Computed values

Q: What does DFT (r2SCAN) give for ErSc3O6 in R3?
A: The electronic permittivity is 4.26, the lowest optical vibration at Γ is 158 cm⁻¹, the highest vibration at Γ, with the longitudinal shift is 703 cm⁻¹ and the mean frequency of the polar vibrations is 302 cm⁻¹.

Task: estimate the DFT (r2SCAN) result for TlScO2 in Pmmn.
Answer: electronic permittivity 6.42, lowest optical vibration at Γ -63 cm⁻¹ and highest vibration at Γ, with the longitudinal shift 615 cm⁻¹

Q: What does DFT (r2SCAN) give for Cs2SnGeBr6 in R3m?
A: The electronic permittivity is 6.20.

Q: What does DFT (r2SCAN) give for K3Bi2(AsO4)3 in C2/c?
A: The electronic permittivity is 3.46, the lowest optical vibration at Γ is 46 cm⁻¹ and the highest vibration at Γ, with the longitudinal shift is 884 cm⁻¹.

Q: What does DFT (r2SCAN) give for LiTaOCl4 in C2/m?
A: The electronic permittivity is 3.92.

As measured, MgF2 (P42/mnm) has an electronic permittivity of 1.91 (rutile).
Q: What does DFT (r2SCAN) give for rutile MgF2 in P42/mnm?
A: The electronic permittivity is 1.95, the lowest optical vibration at Γ is 85 cm⁻¹ and the highest vibration at Γ, with the longitudinal shift is 623 cm⁻¹.

Task: estimate the DFT (r2SCAN) result for Ca2Ti3O8 in Cmm2.
Answer: electronic permittivity 4.03, lowest optical vibration at Γ 57 cm⁻¹, highest vibration at Γ, with the longitudinal shift 934 cm⁻¹ and mean frequency of the polar vibrations 95 cm⁻¹

Q: What does DFT (r2SCAN) give for Rb2NaInF6 in Fm-3m?
A: The electronic permittivity is 2.09, the lowest optical vibration at Γ is 45 cm⁻¹ and the highest vibration at Γ, with the longitudinal shift is 514 cm⁻¹.

Task: estimate the DFT (r2SCAN) result for Y2O2Se in I4/mmm.
Answer: electronic permittivity 5.52, lowest optical vibration at Γ 53 cm⁻¹ and highest vibration at Γ, with the longitudinal shift 596 cm⁻¹

Task: estimate the DFT (r2SCAN) result for KLi2PS4 in I-42m.
Answer: electronic permittivity 3.84, lowest optical vibration at Γ 88 cm⁻¹ and highest vibration at Γ, with the longitudinal shift 576 cm⁻¹

Task: estimate the DFT (r2SCAN) result for NaSi2BO6 in P43212.
Answer: electronic permittivity 2.38, lowest optical vibration -72 cm⁻¹ and highest vibration at Γ, with the longitudinal shift 1231 cm⁻¹

Q: What does DFT (r2SCAN) give for Na4ZnP2 in R-3m?
A: The electronic permittivity is 5.00.

Q: What does DFT (r2SCAN) give for Al(N3)Cl2 in C2/m?
A: The electronic permittivity is 2.92.

Q: What does DFT (r2SCAN) give for RbYMo2O8 in Pbcn?
A: The electronic permittivity is 3.23, the lowest optical vibration at Γ is 15 cm⁻¹ and the highest vibration at Γ, with the longitudinal shift is 968 cm⁻¹.

Task: estimate the DFT (r2SCAN) result for Li2BiInS4 in P2/m.
Answer: electronic permittivity 7.42, lowest optical vibration 56 cm⁻¹, highest vibration at Γ, with the longitudinal shift 353 cm⁻¹, largest principal refractive index 2.86 and mean Born charge of In 3.54 e

Q: What does DFT (r2SCAN) give for AgBiS2 in R-3m?
A: The electronic permittivity is 14.64, the lowest optical vibration at Γ is 61 cm⁻¹ and the highest vibration at Γ, with the longitudinal shift is 253 cm⁻¹.